Crystal & Symmetry & System & Theory & Remark & Result \\
\hline
L10 PdZn(110) surface & - & slab: large & RPBE & - & adsorption energy of atomic carbon at the GGA-RPBE level 3.80 eV; RPBE adsorption energy of CH3 1.14 eV; ΔE(*C) − ΔE(*CH3) (GGA-RPBE) 2.65 eV \\
CsTl5Bi2 & Immm & (001) surface & RPBE & relaxed again to an a axis 7% longer than its try's & adsorption energy of atomic carbon at the GGA-RPBE level 4.90 eV \\
Co3Ni5(012) surface & P2/m & - & RPBE & - & adsorption energy of atomic carbon at the GGA-RPBE level 2.26 eV \\
Sr2PtZn3(111) surface & Fmmm & - & RPBE & - & adsorption energy of atomic carbon at the GGA-RPBE level 3.20 eV \\
BaIr2Si2(110) surface & P21/c & - & RPBE & - & adsorption energy of atomic carbon at the GGA-RPBE level 2.97 eV \\
VFe14Ge(100) surface & Pm-3m & slab: large & RPBE & - & adsorption energy of atomic carbon at the GGA-RPBE level 0.87 eV; adsorption energy of atomic oxygen at the GGA-RPBE level -1.14 eV; RPBE adsorption energy of C relative to that of O 2.01 eV \\
chalcopyrite LiGaTe2(110) surface & I-42d & - & RPBE & relaxed again to a volume 9% larger than its try's & adsorption energy of atomic carbon at the GGA-RPBE level 4.89 eV \\
SmPd2Ga2 & I4/mmm & (001) surface & RPBE & - & adsorption energy of atomic carbon at the GGA-RPBE level 2.654 eV; RPBE adsorption energy of CH3 0.57 eV; ΔE(*C) − ΔE(*CH3) (GGA-RPBE) 2.09 eV \\
Heusler Pd2TiSn(110) surface & - & - & RPBE & - & adsorption energy of atomic carbon at the GGA-RPBE level 1.951 eV; RPBE adsorption energy of CH3 0.42 eV; ΔE(*C) − ΔE(*CH3) (GGA-RPBE) 1.53 eV \\